1. Ir2ZnSi (space group P4/mmm): r²SCAN-L V/N 13.6 Å³ per atom
2. Sn2CuO2Cl2 (space group C2/m): HSE calculated bandgap energy 1.36 eV